First-principles data

| Compound | Symmetry | System | Theory | Result |
|---|---|---|---|---|
| Ta4Nb3Co6 | R-3m, rhombohedral | - | r2SCAN meta-GGA | d ln μ/d ln V of the magnetic moment μ 9.59; bulk modulus (K) 188 GPa |
| KYCrCl6 | C2/c, monoclinic | - | r2SCAN+SOC | m_orb(Cr) for M ∥ b -0.008 Bohr magnetons |
| CrRh5Al4 | P4/mmm, tetragonal | - | r2SCAN+SOC | anisotropy constant K -0.0019 MJ/m³; magnetic anisotropy energy (MAE) -0.0016 meV per magnetic atom |
| calcium indate (CaIn2O4) | Fd-3m, cubic | oxygen self-interstitial, at the allowed chemical potentials that minimize its formation energy | r2SCAN with HSE06 band edges | energy of formation for net charge +2 with the electron chemical potential at the VBM 0.93 eV |